| compound | symmetry | case | theory | result |
|---|---|---|---|---|
| TaIr | P4/mmm | +1% uniaxial strain along [100] | DFT (PBEsol) | mean density of states in a window of roughly ±0.2 eV centred on EF 0.727 states/eV per atom; average vF 6.409 10⁵ m/s; strain energy 1.830 meV/atom; longitudinal stress in uniaxial tension (+) or compression (−) 3.655 GPa |
| Zn3Ta | P-6m2, no. 187 | - | DFT (PBEsol) | stiffness matrix element C13 74.64 GPa; stiffness matrix element C33 226.2 GPa; stiffness matrix element C44 63.82 GPa; polarization-averaged intraband plasma energy 5.617 eV; Drude plasma frequency for light polarized in the basal plane 6.298 eV; orientation-averaged ρλ product 9.942 10⁻¹⁶ Ω m² |